DFT results

WC run on triclinic Rb4CuSi2O7 in P-1, neutral interstitial rubidium (Rb_i), pure-element reservoirs, 28-atom supercell (remark: doubtful: it includes the strain energy of another functional's geometry) finished: E_f = -0.3 eV